Simulation summary

H-type lanthanum disilicate, Cl_O, Wyckoff 2i, x = 0.06, y = 0.98, z = 0.15, growth conditions giving the defect its lowest formation energy by r2SCAN with HSE06 band edges -> formation energy with Fermi level in mid gap 1.06 eV
defect spinel Zn2Ti3O8, Ti_i by r2SCAN with HSE06 band edges (remark: further charges may be stable) -> emission width at 300 K (hole capture at charge +3) 0.60 eV